First-principles data

bare W(110), reaction C2H5S2* → C2H5S* + S* at a full inhibitor layer of 1,2-ethanedithiol (bound by ethanedithiol → C2H5S2* + ½ H2; 3.4 per nm²), 1.48 nm² cell | r2SCAN+rVV10 (remark: this method missed its lab check on layers' densities and losses; the products may lie far above their lowest places) | reaction energy ΔE, products in the adsorbed state: -0.81 eV
bare amorphous Al2O3, reaction RuCp2 → Ru(C5H5)* + C5H5* (RuCp2 = bis(cyclopentadienyl)ruthenium), 1.11 nm² cell | rev-vdW-DF2//r2SCAN+rVV10 (remark: not checked against measurements; one patch of a glass that a learned potential made) | adsorbed-product state energy with respect to the isolated reactants: 0.57 eV
bare Ru(0001) surface, reaction C3H4F3S* → C3H4F3* + S* at a full inhibitor layer of CF3C2H4SH (bound by CF3C2H4SH → C3H4SF3* + ½ H2; 5.7 per nm²), cell footprint 1.57 nm² | rev-vdW-DF2//r2SCAN+rVV10 (remark: r2SCAN+rVV10 missed its lab check on layers' densities and losses; the products may lie far above their lowest places) | reaction energy ΔE, products in the adsorbed state: 0.36 eV
methyl-terminated amorphous SiO2 with residual OH (2.8 Si-CH3 and 1.4 OH per nm²), a model of SiOCH, reaction [C7H17NO2Si]H* + Ru(EtCp)2 → [C7H17NO2Si]Ru(EtCp)* + EtCpH (Ru(EtCp)2 = bis(ethylcyclopentadienyl)ruthenium) at a full inhibitor layer of (3-aminopropyl)triethoxysilane (bound by APTES + H* → SiC7H18NO2* + C2H6O; 0.7 per nm²), cell footprint 1.45 nm² | rev-vdW-DF2//r2SCAN+rVV10 (remark: not checked against measurements; one patch of a glass that a learned potential made; the slab may have a lower form) | adsorbed-product state energy with respect to the isolated reactants: 1.18 eV
Si(100)-(2×1), with one H on each dimer atom, carrying the product of Si-H* + Ru(cymene)(chd) → Si-Ru(cymene)(chd·H)*, reaction Ru(cymene)(chd·H)* + H2 → RuH(cymene)* + chd·H2, 1.18 nm² cell | rev-vdW-DF2//r2SCAN+rVV10 (remark: not checked against measurements; the precursor's own reaction is doubtful) | reaction energy including product desorption, relative to the separated reactants: -0.40 eV
Ge(100)-(2×1):H with one H per dimer atom, reaction Ge-H* + HfCl4 → Ge-Cl* + HfHCl3, cell footprint 1.28 nm² | optB88-vdW//r2SCAN+rVV10 (remark: not checked against measurements) | adsorbed-product state energy with respect to the isolated reactants: 0.40 eV | reaction energy including product desorption, relative to the separated reactants: 1.19 eV | energy cost of desorbing the volatile by-product: 0.80 eV
bare (100) face of TiN, reaction [C7H6O]* + Mo(CO)6 → [C7H6O]Mo(CO)5* + CO at a full inhibitor layer of benzaldehyde (bound by benzaldehyde → benzaldehyde*; 2.2 per nm²), less one molecule per cell,, cell footprint 1.78 nm² | rev-vdW-DF2//r2SCAN+rVV10 (remark: not checked against measurements; its electronic state is in doubt) | adsorbed-product state energy with respect to the isolated reactants: -0.22 eV | reaction energy including product desorption, relative to the separated reactants: 0.06 eV
a-MoO3 with 4.1 OH/nm² (Mo native oxide model), reaction C6H11* + H2O → C6H12O + H* at a full inhibitor layer of 3-hexyne (bound by hexyne + H* → C6H11*; 2.7 per nm²), cell footprint 1.46 nm² | HSE06-D3(BJ)//r2SCAN+rVV10 (remark: r2SCAN+rVV10 missed its lab check on layers' densities and losses; one patch of a glass that a learned potential made) | reaction energy including product desorption, relative to the separated reactants: 0.57 eV
bare Cu(111), reaction [C5H7O2]* + CoCp(CO)2 → [C5H7O2]Co(C5H5)(CO)* + CO (CoCp(CO)2 = dicarbonyl(cyclopentadienyl)cobalt) at a full inhibitor layer of acetylacetone (enol) (bound by Hacac → C5H7O2* + ½ H2; 2.7 per nm²), 1.48 nm² cell | rev-vdW-DF2//r2SCAN+rVV10 (remark: not checked against measurements) | adsorbed-product state energy with respect to the isolated reactants: 1.24 eV | reaction energy including product desorption, relative to the separated reactants: 1.83 eV
β-phase Si3N4(0001) covered by 6.0 OH and 6.0 NH per nm², reaction O-H* + Mo(PhEt)2 → O-Mo(PhEt)(PhEt·H)* (Mo(PhEt)2 = bis(ethylbenzene)molybdenum), cell footprint 1.50 nm² | ωB97M-V//r2SCAN+rVV10 (remark: not checked against measurements; the slab has a lower form) | adsorbed-product state energy with respect to the isolated reactants: -0.42 eV
a-HfO2 (6.7 OH/nm²), reaction O-H* + LaCp3 → O-La(C5H5)2* + CpH (LaCp3 = tris(cyclopentadienyl)lanthanum) at a full inhibitor layer of aniline (bound by aniline + OH* → C6H6N* + H2O; 4.2 per nm²), cell footprint 1.19 nm² | r2SCAN+rVV10 (remark: not checked against measurements; a surface atom is drawn up, over an unknown barrier; one patch of a glass that a learned potential made) | adsorbed-product state energy with respect to the isolated reactants: 1.22 eV | reaction energy including product desorption, relative to the separated reactants: 1.65 eV
H-terminated Si0.5Ge0.5(100)-(2×1) (one H per dimer atom), reaction Ge-H* + SiH3Cl → Ge-Cl* + SiH4, cell footprint 1.22 nm² | ωB97M-V//r2SCAN+rVV10 (remark: not checked against measurements; one random arrangement of the alloy) | adsorbed-product state energy with respect to the isolated reactants: -0.11 eV | reaction energy including product desorption, relative to the separated reactants: 0.12 eV | energy cost of desorbing the volatile by-product: 0.22 eV
bare Mo(110) surface, reaction [C8H17O3P]H* + MoCl5 → [C8H17O3P]MoCl4* + HCl at a full inhibitor layer of octylphosphonic acid (bound by OctPO3H2 → PC8H18O3* + ½ H2; 5.9 per nm²), less one molecule per cell,, cell footprint 1.54 nm² | optB88-vdW//r2SCAN+rVV10 (remark: not checked against measurements; the reference layer relaxed to a lower form) | reaction energy including product desorption, relative to the separated reactants: 0.48 eV
wurtzite CoO(0001) with 5.7 bridging OH per nm² (a model of native cobalt oxide), reaction [C4H9O3P]* + Ru(tmm)(CO)3 → [C4H9O3P]Ru(tmm)(CO)2* + CO (Ru(tmm)(CO)3 = tricarbonyl(trimethylenemethane)ruthenium) at a full inhibitor layer of butylphosphonic acid (bound by BuPO3H2 → PC4H10O3* + H*; 2.8 per nm²), less one molecule per cell,, cell footprint 1.40 nm² | HSE06-D3(BJ)//r2SCAN+rVV10 (remark: not checked against measurements) | adsorbed-product state energy with respect to the isolated reactants: 0.54 eV | reaction energy including product desorption, relative to the separated reactants: 0.65 eV
amorphous-like RuO2 layer on Ru(0001) with 3.8 surface OH per nm² (modelling Ru's native oxide), reaction C2H3O2* → CH3* + CO2 at a full inhibitor layer of acetic acid (bound by AcOH + OH* → C2H3O2* + H2O; 3.8 per nm²), cell footprint 1.57 nm² | r2SCAN+rVV10 (remark: this method missed its lab check on layers' densities and losses; one patch of a glass that a learned potential made) | reaction energy ΔE, products in the adsorbed state: 1.39 eV | ΔE_rxn (separated products): 2.10 eV | energy cost of desorbing the volatile by-product: 0.71 eV
AlN(0001), with NH2 on three in four of the top Al atoms and NH3 on the rest, carrying the product of Ru(chd)(CO)3 → Ru(chd)(CO)2* + CO, reaction Ru(chd)(CO)2* + H2 → Ru(chd)(CO)2(H2) (which leaves the surface), cell footprint 1.00 nm² | rev-vdW-DF2//r2SCAN+rVV10 (remark: not checked against measurements; the gaseous product is hardly bound there; the polar slab has an unscreened field; the surface rearranged as it relaxed) | adsorbed-product state energy with respect to the isolated reactants: -0.10 eV
amorphous Si2N2O with 1.7 NH2, 3.4 OH and 3.4 NH per nm², reaction O-H* + Hf(MeCp)2Me(OMe) → O-Hf(MeCp)2(OMe)* + CH4 (Hf(MeCp)2Me(OMe) = methoxo(methyl)bis(methylcyclopentadienyl)hafnium), 1.18 nm² cell | r2SCAN+rVV10 (remark: not checked against measurements; its edge-sharing tetrahedra may be unusually reactive; one patch of a glass that a learned potential made; the slab has a lower form) | adsorbed-product state energy with respect to the isolated reactants: -2.47 eV | reaction energy including product desorption, relative to the separated reactants: -2.27 eV | net reaction energy with reactants and products at infinite separation and the surface annealed: -2.46 eV | energy cost of desorbing the volatile by-product: 0.20 eV
amorphous WO3 with 4.1 OH per nm² (a model of tungsten's native oxide), carrying the product of O-H* + Ru(tmm)(CO)3 → O-Ru(CO)3(tmm·H)*, reaction Ru(CO)3(tmm·H)* + H2 → RuH(CO)3* + tmm·H2, cell footprint 1.46 nm² | HSE06-D3(BJ)//r2SCAN+rVV10 (remark: not checked against measurements; one patch of a glass that a learned potential made) | adsorbed-product state energy with respect to the isolated reactants: -0.69 eV | reaction energy including product desorption, relative to the separated reactants: -0.28 eV | energy cost of desorbing the volatile by-product: 0.41 eV
Co(0001) surface with a full monolayer of hydrogen adsorbed at fcc sites, reaction Ru(tmm)(CO)3 → Ru(tmm)(CO)2* + CO* (Ru(tmm)(CO)3 = tricarbonyl(trimethylenemethane)ruthenium), cell footprint 0.84 nm² | r2SCAN+rVV10 (remark: not checked against measurements) | ΔE, separated reactants → adsorbed products, annealed surface: 0.46 eV
bare (100) face of TiC, reaction Ru(tmm)(CO)3 → Ru(tmm)(CO)2* + CO* (Ru(tmm)(CO)3 = tricarbonyl(trimethylenemethane)ruthenium), cell footprint 1.21 nm² | rev-vdW-DF2//r2SCAN+rVV10 (remark: not checked against measurements) | ΔE, separated reactants → adsorbed products, annealed surface: -1.13 eV